First-principles data

Mo3Cu (#223); MACE-MPA-0 (machine-learned potential); isotropic aggregate V_P 6.598 km/s; aggregate shear-wave velocity V_S 3.178 km/s; Debye temperature from elastic constants 429.9 K